1. Lu2AlSi2 (Immm, no. 71), r2SCAN structure, axes a < b < c: HSE06 G/A (ballistic) across (001) 0.332 ×10¹⁵ S/m², G/A (ballistic) across (100) 0.431 ×10¹⁵ S/m², G/A (ballistic) across (010) 0.629 ×10¹⁵ S/m², G/A (ballistic) across (110) 0.509 ×10¹⁵ S/m², G/A (ballistic) across (101) 0.423 ×10¹⁵ S/m², G/A (ballistic) across (011) 0.566 ×10¹⁵ S/m²
2. LiPtGa2 (Fm-3m, no. 225): HSE06 (remark: not checked against measurements) G/A (ballistic) across (001) 0.686 ×10¹⁵ S/m², G/A (ballistic) across (110) 0.678 ×10¹⁵ S/m², G/A (ballistic) across (111) 0.708 ×10¹⁵ S/m², orientation-averaged ballistic conductance per unit area 0.690 ×10¹⁵ S/m²
3. HfPtSi (Pnma, no. 62), r2SCAN structure, axes b < a < c: PBEsol G/A (ballistic) across (001) 0.0469 ×10¹⁵ S/m², G/A (ballistic) across (100) 0.0455 ×10¹⁵ S/m², G/A (ballistic) across (010) 0.0624 ×10¹⁵ S/m², G/A (ballistic) across (110) 0.0601 ×10¹⁵ S/m², G/A (ballistic) across (101) 0.0467 ×10¹⁵ S/m², G/A (ballistic) across (011) 0.0603 ×10¹⁵ S/m²
4. HfGa (Pbcm), r2SCAN structure, axes c < b < a: HSE06 G/A (ballistic) across (111) 0.282 ×10¹⁵ S/m²